formula, symmetry, case, method, remark, result
Ta2NbIr, Fm-3m, -, HSE06, -, theoretical E_gap 0.0 eV
B4P3Sb, P3m1, -0.5% uniaxial strain along [1-100], r2SCAN, -, a 3.309 Å; cell length c 11.06 Å; ρ_calc 4.072 g/cc; ⟨dNN⟩ 1.995 Å; smallest first-neighbour distance of antimony 2.127 Å; longest Sb–neighbour distance in the first coordination sphere 2.289 Å
VWMoRu, "F-43m, cubic", -, PBEsol, -, ΔEf -0.1 eV/atom
ZrTi2ZnIn2, "I4/mmm, tetragonal", -, r2SCAN, -, ΔEf -0.3 eV/atom
In4Al3Sb3As4, R3m, on the lattice of In4Ga3Sb3As4, r2SCAN, without LO-TO splitting, highest-frequency Γ mode without LO–TO splitting 357 1/cm
Mo3Co2Ni, P-6m2, -, vdW-DF-cx, -, net spin moment 0.1 μB per atom
NiAu, P4/nmm, -, HSE06, doubtful: the cell isn't fully relaxed, net spin moment 0.5 μB per atom
Hf3ZrO8, C2/m, -, r2SCAN, -, "lowest ω_opt(Γ) (< 0 if imaginary) 84.67 1/cm; lattice thermal conductivity at room temperature, averaged over x, y and z 17.53 W m⁻¹ K⁻¹; directionally averaged lattice thermal conductivity at room temperature without isotope scattering 17.65 W m⁻¹ K⁻¹"